A Ta–N defect pair (Ta(Hf)–N(i)) in baddeleyite-type HfO2 (charge +1, spin 1/2, about C1 symmetry, nucleus: Ta with 7 O at 2.00 to 2.27 Å and 1 N at 2.10 Å, part of the defect, 2.1 Å from the atom with the most spin) was studied in HSE06 (remark: transition-metal guests' couplings missed their lab check; this charge is never the stable one; the isotropic part lacks core polarization; in a test radical the isotropic part was over 25% off the all-electron value), where its tantalum-181 axial hyperfine constant (A∥ − a)/2 equals 1.72 MHz.